We ran transition-state theory on rev-vdW-DF2//r2SCAN+rVV10 on the reaction O-H* + MoCl5 → O-MoCl4* + HCl at a full inhibitor layer of (dimethylamino)trimethylsilane (bound by SiMe3(NMe2) + H* → SiC3H9* + C2H7N; 2.5 per nm²), less one molecule per cell, on amorphous Si<sub>2</sub>N<sub>2</sub>O surface model with NH<sub>2</sub>, OH and NH groups at respective areal densities of 1.7, 3.4 and 3.4 nm⁻² (supercell area 1.18 nm², p<sub>gas</sub> = 10 Pa) (remark: not checked against measurements; its edge-sharing tetrahedra may be unusually reactive; one patch of a glass that a learned potential made; the slab has a lower form; with estimated vibrations) and found that its k<sub>B</sub> T² d ln k<sub>des</sub>/dT for the gaseous product at 400 °C is 0.26 eV and its log10 of the desorption rate constant of the gaseous product in s⁻¹ at 400 °C is 10.8.
We ran rev-vdW-DF2 on a single Mo adatom on clean TiC(100) (remark: the same calculation in r2SCAN+rVV10 missed its lab check on barriers) and found that its E<sub>d</sub> (hopping, easiest direction) is 0.997 eV.
We ran r²SCAN on wurtzite AlN co-doped with Mg (12.5% of cation sites) and Zr (12.5% of cation sites) (zero stress, single Al<sub>36</sub>Mg<sub>6</sub>Zr<sub>6</sub>N<sub>48</sub> SQS, monodomain state) (remark: not checked against measurements) and found that its elastic stiffness C<sub>11</sub> is 329 GPa, its elastic stiffness C<sub>12</sub> is 141 GPa, its elastic stiffness C<sub>13</sub> is 118 GPa, its elastic stiffness C<sub>33</sub> is 249 GPa and its elastic stiffness C<sub>44</sub> is 105 GPa.
We ran DD-PBE0 on HSE06 geometries on germanium at the silicon position paired with arsenic at the silicon position in low quartz (SiO<sub>2</sub>) (charge 0, spin 1/2, about C1 symmetry, nucleus: Ge with 4 O at 1.71 to 1.75 Å, part of the defect, 3.0 Å from the atom with the most spin) (remark: this charge is never the stable one; the isotropic part lacks core polarization) and found that its a<sub>iso</sub>(⁷³Ge) is 10.5 MHz and its ⁷³Ge dipolar hyperfine constant T (A∥ = a<sub>iso</sub> + 2T) is 0.41 MHz.
When an O atom (neighbours Ga at 1.90 Å (which has 5 O), Ga at 2.00 Å (5 O), In at 2.16 Å (4 O); 3.54 Å from the defect) at an O vacancy holding one H (charge 0; as H on metal; the missing O was bonded to 2 In and 1 Ga; nearest metals In at 2.0 Å, Zn at 2.2 Å, Zn at 2.6 Å, Zn at 2.7 Å and Ga at 2.9 Å) in a-InGaZnO<sub>4</sub> obtained at a quenching rate of 270 K ps⁻¹ is calculated with HSE06 on r2SCAN geometries (remark: a learned potential made the glass; it may ionize in a larger cell), the l = 0 component of the spin population in the atom's PAW augmentation sphere is 0.008 electrons and the p contribution to the atom's net spin in its projector augmented-wave (PAW) sphere is 0.054 electrons.
We ran HSE06 on interstitial H in amorphous In-Ga oxide (In:Ga = 1:2) (180-atom sample no. 3, Fermi level at the conduction band minimum, against ½H2) (remark: a learned potential made the glass; the activation energy is too high, to judge by measurements) and found that its E<sub>f</sub> + E<sub>m</sub> (lowest formation energy, long-range migration barrier), q = +1 is 0.42 eV.
We ran PBE0-D3(BJ) on the gas-phase reaction Ru(CO)4 → Ru(CO)3 + CO (remark: this method missed its lab check) and found that its DH_298 (bond dissociation enthalpy) is 174.2 kJ/mol and its reaction entropy change at 298 K, 1 bar is 155 J/(mol K).
When NH<sub>3</sub>-induced splitting of Si(OSiH<sub>3</sub>)(OH)<sub>2</sub>-OSiH<sub>3</sub> (SiO<sub>2</sub> model cluster) at its Si–O bond under aqueous conditions (explicit solvation by 3 further H2O, 1 mol dm⁻³ etchant, by an associative mechanism) is calculated with ωB97M-V/SMD//B3LYP-D4 (remark: this method missed its lab check; the change with temperature is unreliable), the ΔG‡ at 80 °C (maximum rise in G from the reactants or any prior minimum) is 136.5 kJ/mol and the common logarithm of the transition-state theory (TST) rate per bond per second in 1 molar etchant at 80 °C is -7.3.
When the oxidative reaction of H<sub>2</sub>O<sub>2</sub> with the Ge–H bond of GeH(SiH<sub>3</sub>)(OH)–H (a molecular model of SiGe) in aqueous medium (+3 explicit H2O, 1 M etchant, 1-step oxidation) is calculated with ωB97M-V/SMD//B3LYP-D4 (remark: this method missed its lab check; probably too high, as this functional overestimates saddles with a long O-O bond), the electronic energy of the transition state relative to the separated reactants (Ge-O forms, H-O forms, Ge-H breaks, O-O breaks and 4 H transfers) is 114.9 kJ/mol.
We ran LDA on Cr-doped monoclinic HfO<sub>2</sub> (P21/c) with Cr on 18.8% of cation sites and charge-compensating vacancies on 4.69% of O sites (zero pressure, one Hf<sub>26</sub>Cr<sub>6</sub>O<sub>61</sub> SQS) (remark: not checked against measurements) and found that its theoretical electronic band gap (counting any defect levels) is 0.56 eV.
We ran r2SCAN+rVV10 on an S atom (in C4H4S; bonded to C, and to 2 Co of the surface) of reacted thiophene (rearranged) on bare Co(0001) (coverage 1.19 per nm²) (remark: other products may be lower) and found that its d(S–C) is 1.77 Å, its minimum adsorbate–substrate bond length d(S–Co) is 2.18 Å, its longest adsorbate–surface S–Co bond is 2.25 Å and its height z (z = 0 at the top heavy atom of the adsorbate-free surface) is 1.9 Å.
When a surface Mo atom (bonded to O and 10 Mo, and to N of the adsorbate; 0.9 Å below the adsorbate-free surface's top heavy atom; one of 2 alike) beside reacted ZrCp(NMe2)3 (split into C9H17N2Zr (on Mo and O) and C2H6N (on Mo)) on Mo(110)-(2×1) with 0.5 ML of O in threefold hollow sites (adsorbate coverage of 0.89 per nm²) is calculated with RPBE ΔSCF on r2SCAN+rVV10 geometries (remark: its lab check passed, but had no case like this; other products may be lower), the Mo 3d5/2 binding energy (referenced to the Fermi level, calibrated to one measured line) is 228.01 eV and the ΔBE(Mo 3d5/2) vs. the substrate peak is 0.11 eV.